r2SCAN-D4//ωB97X-D3(BJ) run on gaseous Zr(vinyl)(NMe2)3, name: tris(dimethylamido)(vinyl)zirconium (remark: not checked against measurements) finished: vertical ionisation energy (VIE) = 7.01 eV, adiabatic IE with rearrangement upon ionization = 6.67 eV
r2SCAN+rVV10 with HSE06 band edges run on 2H-molybdenum(IV) telluride (space group P63/mmc), Pd in an interstitial position, in the growth that favours it most, with chemical potentials relative to the elements of -0.41 eV for Pd (remark: a lower state may be missing; the defect may not keep this charge in a larger cell; not checked against measurements) finished: energy of formation for net charge +2 with the electron chemical potential at the VBM = 1.36 eV, energy of formation for net charge +1 with the electron chemical potential at the VBM = 1.17 eV